According to ωB97X-D3(BJ), gaseous WHCl4⁺ (singlet, cation of: tetrachlorohydridotungsten) has a maximum bond angle θ(Cl-W-H) of 120 deg.